Computed values

PBEsol+SOC predicts that the point defect Pb_V in monoclinic calcium metavanadate [C2/m, No. 12] (1 in 6) has a net spin magnetisation per cell of 0.999 μB, a largest local spin magnetic moment μ_spin of 0.658 μB and a largest single-atom μ_orb (magnitude) of 0.001 μB.
GGA-PBEsol predicts that a neutral H vacancy in CaZnPH [R-3m] (32-atom cell) has a net spin magnetisation per cell of 1 μB and a largest local spin magnetic moment μ_spin of 0.106 μB.
GGA-PBEsol gives the point defect Se_N in cubic K2N6NiO12Pb [Fm-3, No. 202] (1 in 12) a net spin magnetisation per cell of 3 μB and a largest local spin magnetic moment μ_spin of 1.351 μB.
WC predicts that the point defect Sb_Te in rhombohedral Li2O6PdTe [R3, No. 146] (1 in 4) has a net spin magnetisation per cell of 0.974 μB and a largest local spin magnetic moment μ_spin of 0.068 μB.
HSE06 predicts that tin-site vanadium in rhombohedral F6PdSn [R-3, No. 148] (1 in 4) (remark: doubtful: the cells may be in different spin or electronic states, so their differences needn't come from the stated change) has a net spin magnetisation per cell of 3 μB.
WC predicts that the point defect Sb_Se in orthorhombic Mg2SSe2Zn [Cmc2_1, No. 36] (1 in 16) has a net spin magnetisation per cell of 1 μB and a largest local spin magnetic moment μ_spin of 0.247 μB.
PBEsol+SOC predicts that the point defect Ni_i⁰ in tetragonal C2ClCsN2Ni [I4/mmm, No. 139] (28-atom cell) has a net spin magnetisation per cell of 3.997 μB, a largest local spin magnetic moment μ_spin of 1.430 μB and a largest single-atom μ_orb (magnitude) of 0.109 μB.
r²SCAN predicts that the point defect P_Zn⁰ in tetragonal BrPZn2 [P-4m2, No. 115] (32-atom cell) has a net spin magnetisation per cell of 1 μB and a largest local spin magnetic moment μ_spin of 0.367 μB.
GGA-PBEsol gives the point defect Li_Zn in hexagonal KSbZn [P-6m2, No. 187] (1 in 8) (remark: doubtful) a net spin magnetisation per cell of 0.287 μB and a largest local spin magnetic moment μ_spin of 0.031 μB.
PBEsol+D3(BJ) predicts that the point defect N_O (site 1 of 2) in orthorhombic strontium zinc oxide [Pna2_1, No. 33] (1 in 16) has a net spin magnetisation per cell of 0.999 μB and a largest local spin magnetic moment μ_spin of 0.525 μB.
r²SCANh predicts that the point defect Mn_Zn (site 3 of 4) in monoclinic Cd3O7Zn4 [Cm, No. 8] (1 in 12) has a net spin magnetisation per cell of 5 μB and a largest local spin magnetic moment μ_spin of 4.236 μB.
GGA-PBEsol predicts that the point defect V_Ni⁰ (next to 4 Cu and 8 Ni) in monoclinic CuNi3 [C2/m, No. 12] (36-atom cell) (remark: doubtful) has a net spin magnetisation per cell of 13.3 μB.